r2SCAN on HSE06 geometries run on monoclinic HfO2 (space group P21/c), In on Hf's site next to a vacancy of O, charge -2, spin 1/2, on the O site with 3 Hf at a mean 2.08 Å, about C1 symmetry, nucleus: O with 4 Hf at 2.13 to 2.26 Å, 2.2 Å from the atom with the most spin (remark: in a test radical the isotropic part was over 25% off the all-electron value) finished: isotropic ¹⁷O hyperfine constant A_iso = -7.39 MHz, ¹⁷O anisotropic hfi parameter (A∥ − a)/2 = -6.15 MHz